Calculated properties

We ran r²SCAN+rVV10 on C20H22CdN8O6 (012) (space group P-1) (outermost layer H (out of CH), subsurface H (out of CNH), C (out of C2N), H (out of CH), H, N (out of O2NH), H, C (out of CH), C, H (out of CH), H, O2H (out of O2NH), H, C (out of CH), CN (out of C2N), CN (out of CNH), CO, C, NH, C (out of CH) and CdC2H2, from the bulk band edges) and found that its E_vac − E_CBM is 2.90 eV. We ran r2SCAN meta-GGA on the (11-20) surface of AgNO3 (space group R3c) (ending in O over O and O, from the bulk band edges) and found that its E_vac − E_CBM is 4.69 eV.